Ti₆Cd₂LiC₃ (Cm, No. 8)
functional: AM05
remark: doubtful: it includes the strain energy of another functional's geometry
energy of mixing from LiTi2C and CdTi2C in the R3m structure: -21.16 meV/atom